Formula; Space group; Method; Remark; E_form [eV/atom]
Mn5Si; Cmmm; DFT (PBEsol); -; -0.24
MnTa2Ti3; R-3m; HSE06 hybrid DFT; -; 0.20
AsC2Hf4Sb; P-6m2; MACE-MPA-0 (machine-learned potential); -; -0.91
AsGeTa; P3212; PET-OMat-S (machine-learned potential); -; -0.16
HMg2P; R-3m; DFT-LDA; -; -0.32
CoHf8RhZn2; I4/mmm; GAM; -; -0.24
C2Nb2Ta; R-3m; HSE06 hybrid DFT; doubtful: it includes the strain energy of another functional's geometry; -0.73
AgMgO4Sb; I-4; HSE06 hybrid DFT; -; -1.38
AsCu4; I4/m; PBEsol+D3(BJ); doubtful: it includes the strain energy of another functional's geometry; 0.02
Mo5Sn; Cmmm; HSE06 hybrid DFT; doubtful: it includes the strain energy of another functional's geometry; 0.18
Cl3InTl; R3; SevenNet-0 (machine-learned potential); -; -1.13
Cu2AgSbTe4; C2/m; r2SCAN meta-GGA; -; -0.01